1. rhombohedral Mo2 N3 Ta1 in R32: r2SCAN DOS within ~0.4 eV of E_F 0.499 states/eV per atom, highest Γ-point phonon frequency of the simulation cell 554.6 cm^-1, mixing energy relative to MoN and TaN in the P-6m2 structure -3.785 meV/atom
2. MgZnGeSe4 in I-4: WC hole effective mass m_h* harmonically averaged over directions 0.288 m_0
3. cubic Pb1 Se4 Zn3 in P-43m: HSE06 (remark: without LO-TO splitting) ω_max(Γ) 183 cm^-1
4. tetragonal In1 Sc2 Zn1 in P4/mmm: LDA V/N 19.0 Å3/atom